DFT results

the sodium iridium selenide NaIrSe₂ (#160) was studied in PBEsol, where its formation energy equals -0.57 eV/atom. Within PBEsol, the scandium gallium nitride Sc₂GaN₃ (#63) (remark: without LO-TO splitting) is found to have a top zone-centre optical mode of 616 1/cm. the Zr-Ni-Pd compound Zr₄NiPd (#123) was studied in TM (remark: doubtful: it includes the strain energy of another functional's geometry), where its formation energy equals -0.34 eV/atom. Within HSE06, the Y-Pt-Cu compound YPt₂Cu (#123) (in the YPt₂Pd lattice) is found to have a lowest q = 0 optical phonon frequency ν_opt (minus sign if imaginary) of 51.47 1/cm. V3N2 (R-3c) was studied in MACE-MPA-0 (machine-learned potential) (remark: without LO-TO splitting), where its top zone-centre optical mode equals 518 1/cm. Within HISS, the Sr-Mg-Cu compound SrMgCu₂ (#166) (remark: without LO-TO splitting) is found to have a top zone-centre optical mode of 279 1/cm. Within MN15-L, Al2 In1 P2 Sb1 (#44) is found to have an orientationally averaged effective hole mass (harmonic average) of 0.372 m0. CaIrO3-type MgGeO₃ ([010] axis strained uniaxially by +0.75%) was studied in r2SCAN, where its lattice parameter along the a axis equals 2.808 Å, its lattice parameter b equals 9.412 Å, its cell length c equals 6.919 Å, its density equals 5.264 g cm⁻³, its mean nearest-neighbour (NN) spacing equals 1.931 Å and its shortest O–neighbor distance in the first coordination shell equals 1.899 Å. Experimentally, unstrained MgGeO3 (ilmenite, R-3) has a density of 4.97 g/cm³.